Simulation summary

Sn2ReWS8, free-standing 2D crystal by rev-vdW-DF2 (remark: doubtful) -> energy of mixing from SnReS4 and SnWS4 as such sheets -0.111 meV/atom